DFT results

formula  symmetry  system  theory  remark  ²⁹Si Fermi contact term [MHz]  axial component b of the ²⁹Si hyperfine tensor (A∥ = a + 2b) [MHz]
diamond cubic Si  Fd-3m  Au on Si's site next to C on Si's site, charge 0, spin 1/2, about Cs symmetry, nucleus: Si with 4 Si at 2.35 to 2.38 Å, 7.63 Å from the atom with the most spin, mean of 2 alike  DD-PBE0 on HSE06 geometries  the isotropic part lacks core polarization  -11.5  -2.08